Task: estimate the LAK on r2SCAN geometries result for an In atom (bonded to 6 O at 2.08 to 2.43 Å) in a-In–Ga–Zn–O with cation ratio In:Ga:Zn = 2:1:3 (pristine, quenched model 1) (remark: such values missed their lab check, which had only other elements; a learned potential made the glass).
Answer: ¹¹⁵In NMR quadrupolar coupling parameter C_Q -214 MHz